First-principles data

r²SCAN gives In2Ir2Sr3 (#57) a ⟨q_Bader⟩(Sr) of 1.30 e, a ⟨q_Bader⟩(Ir) of -1.65 e and a ⟨q_Bader⟩(In) of -0.30 e.

r2SCAN shifted to the HSE06 gap predicts that TaBa2N3 (#63) has an index of refraction along a at a wavelength of 589 nm of 2.56, an index of refraction for b-polarized light (589 nm) of 2.50 and a refractive index n_c at 589 nm of 2.43.

r²SCAN predicts that Tl2Pd3Sr (#191) has an E_form of -0.46 eV per atom.

r2SCAN+rVV10 gives C28H30MnN6O8S2 (#2) a stiffness matrix element C45 of -0.5 GPa, a stiffness matrix element C46 of 1.4 GPa and a stiffness matrix element C56 of 0.5 GPa.

r²SCAN predicts that AlPt2Mg (#225) has a reflectivity at 450 nm of 58 %, a reflectivity at 550 nm of 51 %, a reflectivity at 633 nm of 63 % and a reflectivity at 650 nm of 65 %.

r²SCAN predicts that SrTaAsO6 (P312) has a mean Sr Bader volume of 17.7 Å3, a mean Ta Bader volume of 9.2 Å3, a mean As Bader volume of 5.9 Å3 and a mean O Bader volume of 14.8 Å3.

HSE gives Mo3SCl7 (#8) a calculated E_g (direct) of 2.91 eV.

r²SCAN gives Au3PdLa2Ge4 (#99) (remark: metallic, and in good metals electrons carry most of the heat) a Pugh ratio (K/G) of 3.02, a speed of sound (longitudinal) of 3.87 km s⁻¹, a transverse sound velocity of 1.85 km s⁻¹, a Debye sound velocity v_D of 2.09 km s⁻¹, a Debye temperature of 226 K and a minimum lattice thermal conductivity κ_min of 0.56 W/mK.